monoclinic Pb5SSe3Te (010) surface (space group Cm, monoclinic), 8.7 Å film; HSE; surface energy: 0.2 J/m2
monoclinic Ga4N2PAs (010) surface (space group Cm, monoclinic), 8.8 Å film; r2SCAN+D4 (remark: doubtful: it includes the strain energy of another functional's geometry); surface energy: 0.4 J/m2
HfCrSi (space group Pnma), (010) surface, 6.8 Å film; optB86b-vdW (remark: doubtful: it includes the strain energy of another functional's geometry); surface energy: 2.7 J/m2
hexagonal PbSe (10-10) surface (space group P63/mmc, hexagonal), 7.3 Å film; r²SCAN; surface energy: 0.3 J/m2
rhombohedral Ga4PdRh2Y (11-20) surface (space group R-3m, rhombohedral), 10.5 Å film; HSE12s (remark: doubtful: it includes the strain energy of another functional's geometry); surface energy: 1.4 J/m2
Sc4Te4Se (space group C2/m), (110) surface, 11.3 Å film; HISS (remark: doubtful: it includes the strain energy of another functional's geometry); surface energy: 1.0 J/m2
monoclinic TlBeBr3 (001) surface (space group C2/m, monoclinic), 21.7 Å film; GAM (remark: doubtful: it includes the strain energy of another functional's geometry); surface energy: 0.1 J/m2
cubic SnRhZrLi (110) surface (space group F-43m, cubic), 9.0 Å film; PET-OMAD-S (machine-learned potential); surface energy: 1.5 J/m2